Sr$_{2}$Ca$_{3}$P$_{4}$ (space group P2$_{1}$/c) by r2SCAN shifted to the HSE06 gap => theoretical E$_{onset}$ − E$_{g}$ 0.25 eV, direct absorption onset at α = 10 μm⁻¹ 2.70 eV, α$_{direct}$ at λ = 589 nm 3.5 per μm, ideal solar conversion efficiency of a 0.5 micron thick PV cell without phonon-assisted absorption 23.4 %
Cs$_{2}$KNpF$_{6}$ (space group R$\bar{3}$m) by r2SCAN shifted to the HSE06 gap => theoretical E$_{onset}$ − E$_{g}$ 1.53 eV, direct absorption onset at α = 10 μm⁻¹ 4.59 eV, α$_{direct}$ at λ = 589 nm 0.00 per μm, ideal solar conversion efficiency of a 0.5 micron thick PV cell without phonon-assisted absorption 1.6 %
CaZnSbF (space group P4/nmm) by r2SCAN shifted to the HSE06 gap => theoretical E$_{onset}$ − E$_{g}$ 1.77 eV, direct absorption onset at α = 10 μm⁻¹ 2.83 eV, α$_{direct}$ at λ = 589 nm 0.097 per μm, ideal solar conversion efficiency of a 0.5 micron thick PV cell without phonon-assisted absorption 3.6 %
MnSnS$_{4}$ (space group P2/m) by r2SCAN+rVV10 shifted to the HSE06 gap => theoretical E$_{onset}$ − E$_{g}$ 0.50 eV, direct absorption onset at α = 10 μm⁻¹ 1.68 eV, α$_{direct}$ at λ = 589 nm 26 per μm, ideal solar conversion efficiency of a 0.5 micron thick PV cell without phonon-assisted absorption 19.4 %
SrMoON$_{2}$ (space group P1) by r2SCAN shifted to the HSE06 gap => theoretical E$_{onset}$ − E$_{g}$ 0.13 eV, direct absorption onset at α = 10 μm⁻¹ 2.75 eV, α$_{direct}$ at λ = 589 nm 5.3 per μm, ideal solar conversion efficiency of a 0.5 micron thick PV cell without phonon-assisted absorption 24.5 %
ordered CrSeI$_{0.5}$Cl$_{0.5}$ (space group Pmm2) by r2SCAN+rVV10 shifted to the HSE06 gap => theoretical E$_{onset}$ − E$_{g}$ 0.07 eV, direct absorption onset at α = 10 μm⁻¹ 1.22 eV
Ga4GeSb2Se (space group I-42m) by r2SCAN+rVV10 shifted to the HSE06 gap => theoretical E$_{onset}$ − E$_{g}$ 0.08 eV, direct absorption onset at α = 10 μm⁻¹ 1.92 eV, α$_{direct}$ at λ = 589 nm 23 per μm, ideal solar conversion efficiency of a 0.5 micron thick PV cell without phonon-assisted absorption 22.0 %
Rb2Cu2US4 (space group C2/m, monoclinic) by r2SCAN shifted to the HSE06 gap => theoretical E$_{onset}$ − E$_{g}$ 0.42 eV, direct absorption onset at α = 10 μm⁻¹ 2.63 eV, α$_{direct}$ at λ = 589 nm 0.00 per μm, ideal solar conversion efficiency of a 0.5 micron thick PV cell without phonon-assisted absorption 11.0 %
TcAlSi (space group P4/nmm) by r2SCAN shifted to the HSE06 gap => theoretical E$_{onset}$ − E$_{g}$ 0.44 eV, direct absorption onset at α = 10 μm⁻¹ 2.39 eV, α$_{direct}$ at λ = 589 nm 2.8 per μm, ideal solar conversion efficiency of a 0.5 micron thick PV cell without phonon-assisted absorption 19.3 %
Y$_{3}$BeCrS$_{7}$ (space group P6$_{3}$) by r2SCAN shifted to the HSE06 gap => theoretical E$_{onset}$ − E$_{g}$ 0.05 eV, direct absorption onset at α = 10 μm⁻¹ 3.16 eV, α$_{direct}$ at λ = 589 nm 0.00 per μm, ideal solar conversion efficiency of a 0.5 micron thick PV cell without phonon-assisted absorption 18.4 %
Ag3Br2F (space group Cmc21) by r2SCAN shifted to the HSE06 gap => theoretical E$_{onset}$ − E$_{g}$ 0.86 eV, direct absorption onset at α = 10 μm⁻¹ 3.82 eV, α$_{direct}$ at λ = 589 nm 0.32 per μm, ideal solar conversion efficiency of a 0.5 micron thick PV cell without phonon-assisted absorption 10.2 %
YBi$_{2}$O$_{4}$F (space group P4/mmm) by r2SCAN shifted to the HSE06 gap => theoretical E$_{onset}$ − E$_{g}$ 0.29 eV, direct absorption onset at α = 10 μm⁻¹ 4.30 eV, α$_{direct}$ at λ = 589 nm 0.00 per μm, ideal solar conversion efficiency of a 0.5 micron thick PV cell without phonon-assisted absorption 8.8 %
InGaBr2 (space group P21/m) by r2SCAN+rVV10 shifted to the HSE06 gap => theoretical E$_{onset}$ − E$_{g}$ 0.41 eV, direct absorption onset at α = 10 μm⁻¹ 2.82 eV, α$_{direct}$ at λ = 589 nm 3.0 per μm, ideal solar conversion efficiency of a 0.5 micron thick PV cell without phonon-assisted absorption 19.1 %
germanium monoselenide (space group Cmcm) by r2SCAN+rVV10 shifted to the HSE06 gap => theoretical E$_{onset}$ − E$_{g}$ 0.39 eV, direct absorption onset at α = 10 μm⁻¹ 1.47 eV, ideal solar conversion efficiency of a 0.5 micron thick PV cell without phonon-assisted absorption 19.0 %
Cs$_{2}$NaBi (space group Cmcm) by r2SCAN shifted to the HSE06 gap+SOC => theoretical E$_{onset}$ − E$_{g}$ 0.19 eV, direct absorption onset at α = 10 μm⁻¹ 1.44 eV, α$_{direct}$ at λ = 589 nm 35 per μm, ideal solar conversion efficiency of a 0.5 micron thick PV cell without phonon-assisted absorption 7.2 %
AgNbMoO$_{6}$ (space group P$\bar{3}$1c) by r2SCAN shifted to the HSE06 gap => theoretical E$_{onset}$ − E$_{g}$ 0.24 eV, direct absorption onset at α = 10 μm⁻¹ 2.59 eV, α$_{direct}$ at λ = 589 nm 0.00 per μm, ideal solar conversion efficiency of a 0.5 micron thick PV cell without phonon-assisted absorption 15.5 %